[r²SCAN+rVV10] short-circuited Pt(111)/Hf0.5Zr0.5O2(111)/Pt(111) capacitor with the film in the ferroelectric Pca2_1 phase, 6 cation planes thick, ordered alloy, fcc Pt strained to fit the film, abrupt single-domain model, polarization counted from cubic fluorite, with 1/2 O removed and 1/2 N added for each outermost cation at its top interface, polarized away from the top interface (remark: not checked against measurements; an energy is sensitive to the k-mesh; an electrode reconstructed in the reference capacitor; includes any change in the interface's reconstruction): energy change from the stoichiometric interface (relative to O2 and N2 at 0 K, uncorrected) = 3.32 eV per O replaced
[r²SCAN+rVV10] shorted metal-ferroelectric-metal structure of Pca2_1 HfO2(001) with W(110) as top and bottom electrodes, 8 cation planes thick, bcc W strained to fit the film, abrupt single-domain model, polarization counted from cubic fluorite, with 1/2 O removed and 1/2 N added for each outermost cation at its top interface, polarized away from the top interface (remark: not checked against measurements; includes any change in the interface's reconstruction): energy change from the stoichiometric interface (relative to O2 and N2 at 0 K, uncorrected) = 1.99 eV per O replaced